Calculated properties

Within DFT-HSE06, Tl2TiO3 (space group Pnma) is found to have a calculated direct gap Eg^dir of 2.56 eV, a calculated Eg^SOC of 2.47 eV, a mass density of 6.97 g cm⁻³ and an energy above the convex hull of competing phases of -67 meV/atom.

Within r²SCAN+U, Bi2FeO6 (space group P321) is found to have a mass density of 8.14 g cm⁻³, an energy above the convex hull of competing phases of 42 meV/atom and an electronic density of states at the Fermi level N(EF) of 0.19 per eV per atom.

Within DFT-r2SCAN, Nb5Al2C3 (space group R-3m) is found to have a G-modulus of 134 GPa and a modulus of elasticity of 330 GPa.

Within DFT-r2SCAN, the (110) zinc-blende calcium monotelluride surface is found to have a surface energy γ of 0.39 J m-2.

GaAl2N3 (space group Cm) was studied in derived from first-order quasi-harmonic phonons in HSE06 (with r²SCAN's k-mesh correction), where its HSE06 mismatch in average coefficient of linear thermal expansion at 300 K against a target of 17 × 10⁻⁶/K equals 13.84 ×10⁻⁶ K⁻¹.

Within DFT-r2SCAN, the (001) Ge2Te3 surface (space group C2/c) is found to have a surface energy γ of 0.04 J m-2.

Ba3SrMg2Te2O12 (space group R3m) was studied in DFT-r2SCAN (remark: without LO-TO splitting), where its highest phonon wavenumber at q = 0 (without LO–TO splitting) equals 753 cm-1.

MnPdAs (space group P-62m) was studied in DFT-r2SCAN, where its calculated VBM–CBM gap equals 0.00 eV.

Within DFT-r2SCAN, the (01-18) Sc4ZrO surface (space group R-3m) is found to have a vacuum work function of 3.40 eV.

TiSCl (space group Pmmn) was studied in r²SCAN+D4, where its net spin moment equals 0.00 μ_B/atom.

ordered Ga0.75Al0.25P (space group I-42m) was studied in a fit to the RPA's screening (on r²SCAN's bands), where its screening wavenumber equals 1.23 Å⁻¹.

TiNiZn3 (space group P4/nmm) was studied in DFT-r2SCAN, where its mass density equals 7.44 g cm⁻³, its energy above the convex hull of competing phases equals 67 meV/atom, its atomization energy per atom equals 2.97 eV per atom and its electronic density of states at the Fermi level N(EF) equals 0.48 per eV per atom.

Within strained cells' stresses (r²SCAN), MgBeGe2As4 (space group I-4) (temperature: 900, bands: hse06, carriers: electrons, doping: 19) is found to have an AMSET input longitudinal modulus of 120 GPa.

Within DFT-r2SCAN, Li3CaGa2 (space group C2/m) is found to have a net spin moment of 0.00 μ_B/atom.

the (110) HfTaN surface (space group P4/nmm) was studied in DFT-PBEsol, where its surface energy γ equals 2.14 J m-2.

the (023) Zr4TlC2 surface (space group Cmcm) was studied in DFT-r2SCAN, where its vacuum work function equals 3.57 eV.